| Crystal | Symmetry | System | Functional | Δn(1064 nm) | Shortest wavelength generated by phase-matched frequency doubling [nm] |
|---|---|---|---|---|---|
| SrCaSi2N4 | I-4 | wavelength: 1064 | crystal optics for second-harmonic generation (r2SCAN's bands, shifted to HSE06's gap) | 0.048 | 517 |
| Sr2H2(BH4)I | Pmm2 | wavelength: 1064 | crystal optics for second-harmonic generation (r2SCAN's bands, shifted to HSE06's gap) | 0.021 | 938 |